Calculations on a Cl atom (bonded to Si, and to Hf of the surface) of intact adsorbed Si2Cl6 on a-HfO2 functionalized with OH at 6.7 groups/nm² (adsorbed at an areal density of 0.84/nm²) with HSE06 ΔSCF on r²SCAN+rVV10 geometries (remark: its lab check passed, but had no case like this; one small patch, and a learned potential made the glass; at best metastable, as a reacted form is lower) yield a Cl 2p3/2 binding energy (referenced to the vacuum level of the adsorbate-free surface, calibrated to one measured line) of 202.88 eV.